DFT results

(3-aminopropyl)triethoxysilane adsorbed on hydroxylated α-Al2O3(0001), with 15.3 bridging OH per nm², non-dissociative adsorption, θ = 0.73 nm⁻² / rev-vdW-DF2//r2SCAN+rVV10 (remark: not checked against measurements) / adsorption energy (negative if bound) -1.30 eV
CO/hydroxylated wz-ZnO(0001) with a bridging OH coverage of 5.6 nm⁻², non-dissociative adsorption, θ = 0.92 nm⁻² / HSE06-D3//r2SCAN+rVV10 (remark: not checked against measurements; the slab has an unscreened polarization field; a bond of the surface opens) / adsorption energy (negative if bound) -0.90 eV
Br2 adsorbed on Ru(0001), with a full layer of H in fcc hollows, coverage 0.99 per nm², intact / rev-vdW-DF2 (remark: not checked against measurements; at best metastable, as a reacted form is lower in r2SCAN+rVV10) / adsorption energy (negative if bound) -0.40 eV
N2O on an initially clean (010) face of NiSi, orthorhombic Pnma cell, shortest axis b, non-dissociative adsorption, θ = 0.89 nm⁻² / r2SCAN+rVV10 (remark: not checked against measurements; the thin slab distorts; the surface is metastable, as it has a lower form; at best metastable, as a reacted form is lower in r2SCAN+rVV10; a bond of the surface opens) / adsorption energy (negative if bound) -1.79 eV